{"compound": "hexagonal NiSe", "space_group": "P63/mmc", "method": "r²SCAN", "net magnetic moment [μB/atom]": 0.00}
{"compound": "MnSbO4", "space_group": "No. 109", "method": "HSE06", "sizes of the largest moments within atomic spheres (Mn) [μB]": 3.37}
{"compound": "SrPd4SbAs2", "space_group": "No. 123", "method": "r²SCAN", "plasma frequency [eV]": 4.83, "rms Fermi velocity [×10⁵ m/s]": 6.53, "resistivity times mean free path [×10⁻¹⁶ Ω m²]": 14.0, "lowest plasma frequency [eV]": 4.35, "highest plasma frequency [eV]": 5.05, "resistivity times mean free path along best axis [×10⁻¹⁶ Ω m²]": 12.8}
{"compound": "C10H28Cl4P4Si", "space_group": "P-1", "method": "r²SCAN+rVV10", "elastic constant (C11) [GPa]": 14.7, "elastic constant (C12) [GPa]": 6.9, "elastic constant (C13) [GPa]": 10.9, "elastic constant (C22) [GPa]": 15.5, "elastic constant (C23) [GPa]": 10.9, "elastic constant (C33) [GPa]": 19.8}
{"compound": "Y6IrSi2", "space_group": "No. 189", "method": "r²SCAN", "mean Bader basin volume (Y) [Å³]": 18.4, "mean Bader basin volume (Ir) [Å³]": 41.3, "mean Bader basin volume (Si) [Å³]": 37.1}
{"compound": "Lu2TiO5", "space_group": "No. 62", "method": "r²SCAN", "bulk modulus [GPa]": 156}
{"compound": "FeTiTe2", "space_group": "No. 53", "method": "r²SCAN+rVV10", "states at the Fermi level per eV per atom of its element (Fe 3d)": 0.36, "states at the Fermi level per eV per atom of its element (Ti 3d)": 0.55, "states at the Fermi level per eV per atom of its element (Te 5s)": 0.003, "states at the Fermi level per eV per atom of its element (Te 5p)": 0.11}
{"compound": "NaSrCoH6", "space_group": "No. 216", "method": "r²SCAN with spin–orbit coupling", "valence split off energy [eV]": 0.10, "valence spin splitting [meV]": 8, "conduction spin splitting [meV]": 0.00}
{"compound": "Cs2ReBr5Cl", "space_group": "No. 107", "method": "r²SCAN+rVV10", "net magnetic moment [μB/atom]": 0.00}
{"compound": "KNaP3", "space_group": "No. 69", "method": "r²SCAN shifted to the HSE06 gap", "refractive index at 589 nm (along a)": 3.71, "refractive index at 589 nm (along b)": 2.80, "refractive index at 589 nm (along c)": 4.03}
{"compound": "NaGd3Ti2Sb2O14", "space_group": "No. 12", "method": "r²SCAN", "net magnetic moment [μB/atom]": 0.32}
{"compound": "Ca4CuIn3", "space_group": "No. 123", "method": "r²SCAN", "nearest neighbours (Ca–Cu) [Å]": 3.13, "nearest neighbours (Ca–In) [Å]": 3.31}
{"compound": "MgCuAgAu", "space_group": "No. 216", "method": "r²SCAN", "elastic constant (C11) [GPa]": 113, "elastic constant (C12) [GPa]": 107, "elastic constant (C44) [GPa]": 63.1}
{"compound": "Li6Pt2Cu", "space_group": "No. 166", "method": "r²SCAN", "formation energy [eV/atom]": -0.39}
{"compound": "La2CuS4", "space_group": "No. 14", "method": "r²SCAN", "bulk modulus [GPa]": 65}
{"compound": "Sr5Ga2Bi6", "space_group": "No. 55", "method": "r²SCAN+rVV10", "volume [Å³/atom]": 34.3}
{"compound": "Ca2AgPuO6", "space_group": "No. 12", "method": "r²SCAN+U", "electrons per atom (filled shells, Ag 4d)": 9.7, "band centre from the valence band top (filled shells, Ag 4d) [eV]": -2.62, "electrons per atom (filled shells, Pu 6d)": 1.7, "band centre from the valence band top (filled shells, Pu 6d) [eV]": -4.63, "electrons per atom (filled shells, Pu 5f)": 4.7, "band centre from the valence band top (filled shells, Pu 5f) [eV]": -2.98}
{"compound": "BaPd2Sn", "space_group": "No. 59", "method": "r²SCAN", "resistivity times mean free path along worst axis [×10⁻¹⁶ Ω m²]": 204}
{"compound": "IrCu5Al6", "space_group": "Immm", "method": "r²SCAN", "reflectance (450 nm) [%]": 63, "reflectance (550 nm) [%]": 63, "reflectance (633 nm) [%]": 64, "reflectance (650 nm) [%]": 64}
{"compound": "Ti2PtN", "space_group": "R-3m", "method": "r²SCAN", "permittivity at 633 nm (ε1)": -5.3, "permittivity at 633 nm (ε2)": 15}
{"compound": "KNaSi2O5", "space_group": "No. 14", "method": "r²SCAN", "elastic constant (C44) [GPa]": 21.0, "elastic constant (C55) [GPa]": 36.4, "elastic constant (C66) [GPa]": 30.9, "elastic constant (C15) [GPa]": -2.0, "elastic constant (C25) [GPa]": 7.7, "elastic constant (C35) [GPa]": 0.7}
{"compound": "Ag2ZnGaS4", "space_group": "I-4", "method": "r²SCAN", "plasma frequency [eV]": 2.07, "rms Fermi velocity [×10⁵ m/s]": 2.17, "resistivity times mean free path [×10⁻¹⁶ Ω m²]": 27.6, "lowest plasma frequency [eV]": 1.93, "highest plasma frequency [eV]": 2.14, "resistivity times mean free path along best axis [×10⁻¹⁶ Ω m²]": 24.8}
{"compound": "Ni3CuC", "space_group": "No. 221", "method": "r²SCAN", "formation energy [eV/atom]": 0.12}
{"compound": "metanatrolite (Na2Al2Si3O10)", "space_group": "C2", "method": "r²SCAN", "hole mass (normal to the ab plane) [m_e]": 19, "hole mass (along a) [m_e]": 40}